DFT results

Task: estimate the GFN1-xTB (tight binding) result for GeCSi₆ in #35 (remark: doubtful: the cell and its end members may not have kept one structure).
Answer: mixing enthalpy with respect to Cmme GeSi₃ and Cmme CSi₃ -24.98 meV per atom